Computed values

Calculations on polar orthorhombic ZrO2 (space group 29) with cation-site Yb at 6.25% and compensating O vacancies on 1.56% of the O sublattice (0 GPa, Zr30Yb2O63 quasirandom supercell, single configuration) with HSE06 on r²SCAN+rVV10 geometries (remark: not checked against measurements; 4f levels left out) yield a calculated electronic band gap (counting any defect levels) of 4.84 eV.
With PBEsol, we obtain for vacancy-compensated Ge-doped zinc-blende Al0.75Sc0.25N (Ge on 6.25% and vacancies on 2.08% of cation sites) (0 GPa, Al32Sc12Ge3N48 quasirandom supercell, single configuration) (remark: the same calculation in HSE06 missed its lab check) a calculated electronic band gap (counting any defect levels) of 1.83 eV.
With LDA, we obtain for a 3-layer stack of GaSe in AbbA BccB AbbA stacking (stacking sequence read from the bottom up, capital letters denote anions) (remark: not checked against measurements) a calculated electronic band gap of 1.32 eV.
Calculations on polar orthorhombic (Pca21) Hf0.5Zr0.5O2 with Ti on 12.5% of the cation sites (stress-free, one quasi-random Hf14Zr14Ti4O64 cell, uniform polarization reversal with the polar and spacer layers swapping roles) with HSE06 on r²SCAN+rVV10 geometries (remark: another path to the same state is lower) yield a calculated electronic band gap (at the transition state) of 5.02 eV.
With HSE06, we obtain for polar orthorhombic HfO2 (space group 29) with cation-site Al at 6.25% and compensating O vacancies on 1.56% of the O sublattice (0 GPa, Hf30Al2O63 quasirandom supercell, single configuration) (remark: not checked against measurements) a calculated electronic band gap (counting any defect levels) of 5.42 eV.
With HSE06 on r²SCAN+rVV10 geometries, we obtain for (Mg, Si)-codoped w-GaN with Mg on 16.7% and Si on 16.7% of cation sites ((0001)-oriented film at 0% biaxial strain, single Ga32Mg8Si8N48 special quasirandom structure) (remark: this method missed its lab check) a calculated electronic band gap (counting any defect levels) of 3.03 eV.
With HSE06 on r²SCAN+rVV10 geometries, we obtain for Sn-doped tetragonal HfO2 (P42/nmc) with 6.25% of the cation sites substituted (in-plane cell vectors of the polar phase's (001) plane scaled by -2% biaxial strain, own orientation of lowest energy, one special quasi-random Hf30Sn2O64 cell) (remark: not checked against measurements; the tetragonal cell is distorted, and is tetragonal only on average) a calculated electronic band gap (counting any defect levels) of 6.07 eV.
With HSE06 on r²SCAN+rVV10 geometries, we obtain for tetragonal (P42/nmc) ZrO2:Gd with Gd at a cation-site fraction of 6.25% and compensating V_O at an O-site fraction of 1.56% (in-plane cell vectors of the polar phase's (001) plane scaled by +3% biaxial strain, own orientation of lowest energy, one special quasi-random Zr30Gd2O63 cell) (remark: not checked against measurements; the tetragonal cell is distorted, and is tetragonal only on average; 4f levels left out) a calculated electronic band gap (counting any defect levels) of 5.65 eV.